Computed values

Compound; Space group; Theory; Average volume per atom [Å3/atom]
LiSrB2; P4/mmm; r2SCAN+rVV10; 20.8
ZnHf2Zr3Ta2O16; P2_1; r2SCAN; 10.8
Be3SiAs2Te2; I-42d; r2SCAN+rVV10; 20.5
Be4SiC3; P-4m2; r2SCAN; 7.6
Mn2PdO6; Pnma; r2SCAN+U; 10.4
HfTaSi; P4/mbm; r2SCAN; 17.1
LaPtSi2; Cmcm; r2SCAN; 19.7
Hf2CCl2; P-3m1; r2SCAN+D4; 18.0
W2S7; P3m1; HSE06+D3; 18.6
In2SbTe; P4/mmm; r2SCAN+rVV10; 28.5
HfGe2N4; P-3m1; r2SCAN; 12.1
Ba4SrFeW2O12; P2/m; r2SCAN+U; 14.7